Computed values

## wurtzite AlN containing 8.33 at.% gadolinium relative to total cations, (0001) film, equibiaxial strain -1%, one SQS realization, cell contents Al$_{44}$Gd$_{4}$N$_{48}$
r2SCAN+rVV10 results
average Born effective charge of Al perpendicular to the c axis: 2.56 e
mean Z*$_{33}$ of Al (3 ∥ c): 2.70 e
average Born effective charge of Gd perpendicular to the c axis: 3.20 e
mean Z*$_{33}$ of Gd (3 ∥ c): 3.32 e
average Born effective charge of N perpendicular to the c axis: -2.61 e
mean Z*$_{33}$ of N (3 ∥ c): -2.75 e

## wurtzite Al$_{0.75}$Sc$_{0.25}$N containing 2.08 at.% boron relative to total cations, zero pressure, one Al$_{35}$Sc$_{12}$BN$_{48}$ SQS
r2SCAN+rVV10 results
average Born effective charge of Al perpendicular to the c axis: 2.60 e
mean Z*$_{33}$ of Al (3 ∥ c): 2.75 e
average Born effective charge of Sc perpendicular to the c axis: 3.00 e
mean Z*$_{33}$ of Sc (3 ∥ c): 3.24 e
average Born effective charge of B perpendicular to the c axis: 2.61 e
mean Z*$_{33}$ of B (3 ∥ c): 2.36 e